crystal	symmetry	theory	remark	electronic density of states near the Fermi level (within about 0.4 eV) [states/eV per atom]
As3Co4Ni4P	I4mm	WC	doubtful: the average over energy may be far from the value at the Fermi level itself, and can even change the other way	0.517